Computed values

missing O atom near the interface of a GeO2 film on Ge(110), distance to interface 1 = 0.3 Å, in a-GeO2, Ge coordination number 2 / TASK (remark: one site in one model; one charge is only metastable; a charge may be bound only by the small cell; the same calculation in HSE06 missed its lab check) / thermodynamic charge-state transition energy (0/-2) from the top of the germanium valence band: 0.96 eV
interstitial H near the interface of pseudomorphic Ge on Si(001), 4.1 Å into the Si from interface 1, bonded to 2 Si at charge +1, bonded to 1 Si at charge -1 / HISS (remark: one site in one model; a metastable level in HSE06; its depth differs with its charge; the same calculation in HSE06 missed its lab check) / thermodynamic charge-state transition energy (+1/0) from the top of the germanium valence band: 0.18 eV